PET-OMat-S (machine-learned potential) gives RbCrTe2 [No. 15] a formation energy of -0.46 eV/atom. r2SCAN meta-GGA gives NaSbS2 [C2/c] (remark: doubtful: it includes the strain energy of another functional's geometry) a formation energy of -0.82 eV/atom. r2SCAN meta-GGA gives Sn2Pb3Se2Te3 [R-3m] a formation energy of -0.47 eV/atom. MS-PBEl gives ZnPb4S3Se2 [I4/mmm] (remark: doubtful: it includes the strain energy of another functional's geometry) a formation energy of -0.40 eV/atom. HSE06 hybrid DFT predicts that MnFePd3Ni3 [No. 12] (remark: doubtful: the cell isn't fully relaxed) has a formation energy of -0.40 eV/atom. MS2 predicts that Ca2HFBr2 [No. 115] has a formation energy of -2.30 eV/atom. vdW-DF2 gives KTlBiH [No. 156] a formation energy of -0.09 eV/atom. AM05 gives Co2Au2CuSb [No. 187] (remark: doubtful: it includes the strain energy of another functional's geometry) a formation energy of 0.20 eV/atom. PET-OMat-S (machine-learned potential) gives Zr3NbAl2C2 [No. 156] a formation energy of -0.66 eV/atom. Experiment gives CdSnP2 (I-42d) a formation enthalpy of -89.8 kJ/mol. r2SCAN meta-GGA gives CdSnP2 [No. 115] a formation energy of -0.14 eV/atom. BEEF-vdW gives NbMoCu2Al4 [No. 5] a formation energy of -0.17 eV/atom. DFT-LDA predicts that Cu6BiSn [No. 187] (remark: doubtful: it includes the strain energy of another functional's geometry) has a formation energy of 0.11 eV/atom. SevenNet-0+D3(BJ) (machine-learned potential) predicts that GeZrF6 [No. 67] has a formation energy of -3.01 eV/atom. SevenNet-0 (machine-learned potential) predicts that Mg3Mn3Se2Te4 [No. 156] has a formation energy of -0.60 eV/atom. r2SCAN meta-GGA gives Ba2Ca2SbBiS [No. 107] a formation energy of -1.59 eV/atom. r²SCAN+D3(BJ) predicts that C18H14O2Se2 [No. 2] has a formation energy of -0.04 eV/atom. DFT (PBEsol) gives Cu3S2Se [R3m] a formation energy of -0.18 eV/atom. Experiment gives CuInSe2 (I-42d) a formation enthalpy of -200 kJ/mol. mBEEF predicts that CuInSe2 [No. 166] has a formation energy of -0.23 eV/atom. DFT (PBEsol) predicts that Co8NiIr [No. 156] has a formation energy of 0.05 eV/atom. r2SCAN meta-GGA gives Cs2PbCl4 [C2/m] a formation energy of -1.89 eV/atom. DFT (PBEsol) predicts that Al3BiTe2 [No. 139] has a formation energy of -0.11 eV/atom. r2SCAN meta-GGA gives Nb3B4 [No. 71] a formation energy of -0.84 eV/atom. SevenNet-l3i5 (machine-learned potential) gives Co3RuNi4Si4 [P-1] (remark: doubtful: it relaxed to a cell whose proportions differ from the given one's by over 8%) a formation energy of -0.52 eV/atom. r2SCAN meta-GGA gives SrNiCuSi [No. 186] a formation energy of -0.41 eV/atom. r2SCAN meta-GGA gives Mn3Fe4 [No. 139] (remark: doubtful: it includes the strain energy of another functional's geometry) a formation energy of 0.26 eV/atom. rev-vdW-DF2 predicts that C24H20ClNO2Te2 [P-1] (remark: doubtful: it includes the strain energy of another functional's geometry) has a formation energy of -0.02 eV/atom. WC predicts that YSc4AlN6 [No. 156] (remark: doubtful: it includes the strain energy of another functional's geometry) has a formation energy of -1.84 eV/atom. PET-OMat-S (machine-learned potential) predicts that PtCu3Al6 [No. 156] has a formation energy of -0.39 eV/atom. DFT (PBEsol) predicts that TiVO4 [Pmn21] has a formation energy of -2.72 eV/atom. r²SCAN+rVV10 predicts that Ga4Sb4P5As3 [No. 25] (remark: doubtful: it includes the strain energy of another functional's geometry) has a formation energy of 0.02 eV/atom. RPA@r²SCAN gives Pt2CuAl4 [R-3m] a formation energy of -0.78 eV/atom. PET-OMat-S (machine-learned potential) gives Be8ZrTa3 [Fmmm] a formation energy of -0.20 eV/atom.